{"formula": "α-cristobalite SiO2 (101) with silanol number α_OH = 4.9 nm⁻² (single silanols)", "case": "C atom (bonded to 3 H and Al; C-Al 1.94 Å) of intact adsorbed AlMe2Cl, 0.61 nm⁻² coverage", "xc": "r2SCAN on r2SCAN+rVV10 geometries", "Bader charge of C (ground state) [e]": -0.76, "Bader charge of C (with the core hole, counting its charge) [e]": -1.38, "adsorbate's gain of Bader electrons with the core hole (which overstates the charge transfer)": 0.06}